r2SCAN+rVV10 run on Pca2_1 HfO2(001) ferroelectric capacitor with Co-terminated CoSi2(001) electrodes under short-circuit boundary conditions, 8 cation planes thick, fluorite-type CoSi2 strained to fit the film, abrupt single-domain model, polarization counted from cubic fluorite, polarized from bottom to top, with one O moved from the film's outermost layer into the electrode at the top interface, one per 52 Å², neutral cell (remark: not checked against measurements; the electrode is strained by up to 5.6%) finished: number of electrons donated by the defect to the bottom electrode's own atoms (Bader analysis) = 0.08, defect-to-top-electrode electron transfer (Bader, electrode atoms only) = -0.84, QTAIM charge of the moved O = -1.58 e, distance of the displaced O past the first metallic plane of the electrode = 2.73 Å
r2SCAN+rVV10 run on orthorhombic (Pca2_1) HfO2(001) ferroelectric capacitor with Rh(110) electrodes at zero bias, 8 cation planes thick, fcc Rh strained to fit the film, abrupt single-domain model, polarization counted from cubic fluorite, polarized from bottom to top, with one O moved from the film's outermost layer into the electrode at the top interface, one per 79 Å², neutral cell (remark: not checked against measurements) finished: number of electrons donated by the defect to the bottom electrode's own atoms (Bader analysis) = 0.04, defect-to-top-electrode electron transfer (Bader, electrode atoms only) = -0.13, QTAIM charge of the moved O = -0.84 e, distance of the displaced O past the first metallic plane of the electrode = 0.90 Å